| Crystal | Space group | Method | Band gap pressure coefficient [meV/GPa] | Calculated V(dE_g/dV) [eV] | Calculated change in the smallest direct energy gap per unit volumetric strain [eV] | K [GPa] |
|---|---|---|---|---|---|---|
| tetragonal CaSiSr | P4/nmm, No. 129 | r2SCAN | -23.0 | 0.79 | 2.05 | 34.4 |